DFT results

| Crystal | Space group | Case | Method | Remark | Result |
|---|---|---|---|---|---|
| reaction Cu(P(CH3)3)(acac)(g) + 34 Al(CH3)2Cl(g) → CuAl2(s) + 15 AlH(CH3)2(g) + 17 Al(CH3)Cl2(g) + P(CH3)3(g) + CH2CCHCCH(g) + 3/2 C2H2(g) + 2 CO(g) + 16 CH3(g) | - | acac: acetylacetonate | rev-vdW-DF2 | this method missed its lab check, putting depositions too far uphill | reaction energy without zero-point or thermal corrections 50.70 eV; Gibbs reaction energy at 200 °C, all gases at 1 bar each 35.09 eV; Gibbs reaction energy at 300 °C, all gases at 1 bar each 32.57 eV; Gibbs reaction energy at 400 °C, all gases at 1 bar each 30.03 eV |
| gas-phase dissociative electron attachment e⁻ + GaMe2(dmae) → GaMe(dmae) + CH3⁻ | - | dmae: 2-dimethylaminoethoxo | B2GP-PLYP-D3(BJ)//ωB97X-D3(BJ) | not checked against measurements | thermochemical threshold at 0 K 3.32 eV |
| polar o-Hf0.5Zr0.5O2 with 12.5% of the cations replaced by Ga and 3.12% of the O sites left vacant as compensation | - | (001) film at +2% biaxial strain, one quasi-random Hf14Zr14Ga4O62 cell | r2SCAN+rVV10 | not checked against measurements; the polar phase is strongly distorted | mean static dielectric constant at fixed strain 26.1; εzz^S (static, z along the film normal) 28.6; ⟨ε∞⟩ 4.71; static dielectric constant along the long a axis at fixed strain 20.7; static dielectric tensor component ε22 at constant strain 29.0; clamped static relative permittivity along the polar axis c 28.6 |
| layered hexagonal AlN co-doped with 16.7 cat% Mg and 8.33 cat% Ta, held flat | - | clamped to the wurtzite phase's (0001) plane at +2% biaxial strain, one quasi-random Al36Mg8Ta4N48 cell | r2SCAN | not checked against measurements | ΔE vs. wurtzite film 190.7 meV per formula unit |
| reaction cyclo[CH(SiI)CHCHCHCH]* → cyclo[CH(Si)CHCHCHCH]* + I* on Si-terminated hexagonal MoSi2(10-11) | - | - | RPBE//rev-vdW-DF2 | - | activation energy (Ea) relative to the adsorbed reactant state 0.46 eV |
| clean Mo(110) | - | ordered monolayer of the phosphonic acid C2H7O3P (R-PO(OH)2 → RPO3H* + ½ H2, R = ethyl) | optB88-vdW on rev-vdW-DF2 geometries | this kind of calculation missed its lab check | surface density that minimises the energy per adsorbed molecule (3.58, 4.09 and 4.77 compared) 4.77 molecules/nm² |
| surface-bound AlF on the (110) facet of tungsten | - | 1.14 nm² cell | rev-vdW-DF2 | not checked against measurements | integral adsorption energy per adsorbate at 0.9 nm⁻² (negative if bound) -2.65 eV; integral adsorption energy per adsorbate at 7.0 nm⁻² (negative if bound) -3.06 eV; integral adsorption energy per adsorbate at 8.8 nm⁻² (negative if bound) -3.01 eV; integral adsorption energy per adsorbate at 10.5 nm⁻² (negative if bound) -3.00 eV; integral adsorption energy per adsorbate at 11.4 nm⁻² (negative if bound) -2.97 eV; integral adsorption energy per adsorbate at 12.3 nm⁻² (negative if bound) -2.93 eV |
| amorphous 2:1:1 indium-gallium-zinc oxide | - | O atom (bonded to 1 In and 3 Zn; 2.79 Å from the defect) at an O vacancy holding two H (charge +2; as one H on metal and a hydroxyl; the missing O was bonded to 1 In, 1 Ga and 1 Zn; nearest metals Ga at 1.8 Å, Zn at 2.1 Å, In at 2.1 Å, Ga at 3.0 Å and Zn at 3.6 Å) | HSE06 on r2SCAN geometries | such values missed their lab check; a learned potential made the glass; includes a lasting rearrangement of the glass | NQCC C_Q for ¹⁷O 2.47 MHz |
| silicon | - | V_Si–Ge_Si center, charge 0, atom: Si with 3 Si at 2.35 to 2.42 Å and 1 Ge at 2.52 Å, 2.5 Å from the defect | r2SCAN ΔSCF | such values missed their lab check; the ground state's spin is unsure; one k-point can split like atoms by about 0.3 eV; the frozen core may make Si's shifts 10 to 20% too large | initial-state contribution to the Si 2p core-level shift relative to the perfect crystal 0.23 eV |
| gaseous ZrCl3(NEt2) | - | name: trichloro(diethylamido)zirconium | ωB97X-D3(BJ) | - | shortest central atom–ligand distance d(Zr–Cl) 2.339 angstrom; maximum Zr–Cl distance (central atom to ligand) 2.355 angstrom; d(Zr–N) 1.962 angstrom; narrowest Cl–Zr–Cl angle 110 degrees; largest ∠Cl–Zr–Cl 112 degrees; θ_min(Cl–Zr–N) 106 degrees |
| amorphous In2O3 | - | O atom (bonded to 4 In; 2.68 Å from the defect) at interstitial H (charge -1; as H on metal; nearest metals In at 1.8 Å, In at 1.9 Å, In at 3.2 Å, In at 3.3 Å and In at 3.4 Å) | LAK on r2SCAN geometries | such values missed their lab check; a learned potential made the glass; usually not the lowest form at this charge; includes a lasting rearrangement of the glass; the sign means little, as η is near 1 | NQCC C_Q for ¹⁷O -1.67 MHz |
| bare a-InGaZnO4 | - | C atom (bonded to 3 H and Al, and to In of the surface) of intact adsorbed AlMe3, coverage 0.86 per nm² | r2SCAN ΔSCF on r2SCAN+rVV10 geometries | its lab check passed, but had no case like this; one small patch, and a learned potential made the glass; at best metastable, as a reacted form is lower | C 1s binding energy (referenced to the vacuum level of the adsorbate-free surface, calibrated to one measured line) 289.56 eV |
| hydrogen-passivated Si0.5Ge0.5(100)-2×1 surface with a single H bonded to every dimer atom | - | etch step (*GeH)(*Si)2SiH + HCl(g) → (*GeH)(*Si)SiHCl + *SiH (HCl breaking the Si-Si back bond), at the Si that starts bonded to H at 1.49, Si at 2.35, Si at 2.36 and Ge at 2.46 Å, whose 2.36 Å bond breaks, 1.22 nm² cell | r2SCAN+rVV10 | one random arrangement of the alloy | zero-point vibrational energy (ZPVE) correction to the barrier height from the adsorbed state -0.05 eV; zero-point correction to the barrier measured from the separated reactants -0.02 eV; ZPE correction to the reactant adsorption energy 0.03 eV; change in zero-point energy from the separated reactants to the product 0.07 eV |
| dissociation of adsorbed NCH2CHN into adsorbed CH2CHN and N on the Al/Ni-terminated NiAl(110) surface | - | - | harmonic transition-state theory on RPBE//rev-vdW-DF2 | - | base-10 logarithm of the forward reaction rate constant in s⁻¹ at 200 °C 0.0; base-10 logarithm of the forward reaction rate constant in s⁻¹ at 300 °C 2.4; base-10 logarithm of the forward reaction rate constant in s⁻¹ at 400 °C 4.1; log₁₀(k_−1/s⁻¹), reverse step, per site with θ = 1 for each reacting adsorbate, T = 300 °C 3.8 |
| the gas-phase reaction TiCl3(SH) → TiCl3 + SH | - | - | PBE0-D3(BJ) | not checked against measurements | bond-breaking enthalpy at 298 K 266.1 kJ/mol; entropy of reaction at 298 K and 1 bar 142 J/(mol K) |
| C3H5N2⁺ = C3H4N2 + H⁺ in aqueous solution | - | ligand, in any protonation state: imidazole | r2SCAN-D4/SMD//B3LYP-D4 with 12 explicit outer waters | the method's mean absolute error on like measurements is 2.0 log units | pKa (25 °C) 5.0 |
| amorphous In-Ga-Zn oxide (In:Ga:Zn = 5:1:6) | - | O atom (bonded to 4 Zn at 1.90 to 2.03 Å), defect-free, quenched sample 2 | r2SCAN | such values missed their lab check; a learned potential made the glass | NQCC C_Q for ¹⁷O -3.56 MHz; asymmetry ηQ of the quadrupole coupling tensor 0.53 |
| monoclinic zirconium dioxide | P21/c | V_Zr center, charge -3, spin 1/2, about C1 symmetry, nucleus: Zr with 7 O at 2.04 to 2.29 Å, 2.06 Å from the atom with the most spin | HSE06 | this charge is never the stable one | site spin magnetisation (Voronoi-cell integration) -0.015 electrons; PAW-sphere s spin population of the atom -0.003 electrons; integrated d spin density inside the atomic PAW sphere -0.012 electrons; atomic f spin population ρf (PAW sphere) 0.001 electrons |
| amorphous HfO2 on amorphous In2O3 | - | In atom (bonded to 6 O at 2.11 to 2.26 Å; 0.3 Å into the amorphous HfO2 from the interface) in a stack | HSE06 | one small model of the interface | In IAO charge (ground state) 1.21 e |
| TiN(111) + 1 ML O (next-layer N sites) + 1/3 ML H (on O) | - | aniline adsorbed, 0.93 nm² cell, gas at 10 Pa | transition-state theory on rev-vdW-DF2//r2SCAN+rVV10 | not checked against measurements | log10 θ_mol,eq (fractional, non-reactive) at 250 °C -5.6 |
| yttrium- and fluorine-doped tetragonal HfO2 (space group P42/nmc) with Y on 12.5% of the cation sites and F on 6.25% of the anion sites | - | stress-free, one quasi-random Hf28Y4O60F4 cell | LDA | the same calculation in r2SCAN+rVV10 missed its lab check; the tetragonal cell is distorted, and is tetragonal only on average | energy difference from the polar Pca2_1 phase, E − E(Pca2_1) 26.2 meV per formula unit |
| CH2CO(ads) → CH2(ads) + CO(ads) on Rh(211) | - | - | optB88-vdW//rev-vdW-DF2 | not checked against measurements | ΔE of reaction with adsorbates at infinite separation -0.75 eV |
| polar orthorhombic (Pca21) HfO2 with Al on 6.25% of the cation sites and compensating vacancies on 1.56% of the O sites, with the dopants filling adjacent cation planes in turn, normal to the polar phase's b axis | - | stress-free, Hf30Al2O63 cell, lowest unconstrained path found for polarization reversal in 32 formula units | r2SCAN | not checked against measurements | ferroelectric switching barrier 21.9 meV per formula unit |
| amorphous HfO2 with 6.7 OH/nm² | - | reaction OH* + toluidine → C7H8N* + H2O (toluidine = p-toluidine), 1.19 nm² cell, gas at 10 Pa | transition-state theory on rev-vdW-DF2//r2SCAN+rVV10 | this method missed its lab check on sticking probabilities; one patch of a glass that a learned potential made; with estimated vibrations | Arrhenius activation energy for reaction from the adsorbed state (250 °C) 0.93 eV; log10 of the rate constant from the adsorbed state in s⁻¹ at 250 °C 3.8; base-10 logarithm of the reactive sticking coefficient, 250 °C -8.2 |